At the r²SCAN level, Cu in Fm-3m (in compression along [100], other stresses relaxed) shows an interatomic distance of the Cu-Cu neighbours stretched most by the load at 0% strain in compression of 2.527 angstrom, an interatomic distance of the Cu-Cu neighbours stretched most by the load at 0.8% strain in compression of 2.535 angstrom, an interatomic distance of the Cu-Cu neighbours stretched most by the load at 2% strain in compression of 2.549 angstrom, an interatomic distance of the Cu-Cu neighbours stretched most by the load at 4% strain in compression of 2.573 angstrom, an interatomic distance of the Cu-Cu neighbours stretched most by the load at 6% strain in compression of 2.599 angstrom and an interatomic distance of the Cu-Cu neighbours stretched most by the load at 7% strain in compression of 2.613 angstrom.